Simulation summary

## Ba3Sr4O7 (space group R-3m)
r2SCAN+rVV10 results
mean surface energy of the equilibrium shape: 0.62 J/m²
share of the equilibrium shape on its main form of face: 100 %
flatness of the equilibrium shape: 1
elongation of the equilibrium shape: 1.01
sphericity of the equilibrium shape: 0.81
formation energy of a 5 nm particle: -2.823 eV per atom

## NaBaCa (space group P4/nmm)
r2SCAN+rVV10 results
mean surface energy of the equilibrium shape: 0.34 J/m²
flatness of the equilibrium shape: 1.291
elongation of the equilibrium shape: 1
sphericity of the equilibrium shape: 0.94
formation energy of a 5 nm particle: 0.147 eV per atom

## Y5Pd2Te2 (space group Cmcm, #63)
r²SCAN results
mean surface energy of the equilibrium shape: 0.74 J/m²
share of the equilibrium shape on its main form of face: 36 %
flatness of the equilibrium shape: 1.374
elongation of the equilibrium shape: 1.22
sphericity of the equilibrium shape: 0.87
formation energy of a 5 nm particle: -0.914 eV per atom

## HfTa2C3 (space group P-3m1, #164)
r²SCAN results
mean surface energy of the equilibrium shape: 1.79 J/m²
share of the equilibrium shape on its main form of face: 100 %
flatness of the equilibrium shape: 1
elongation of the equilibrium shape: 1
sphericity of the equilibrium shape: 0.81
formation energy of a 5 nm particle: -0.661 eV per atom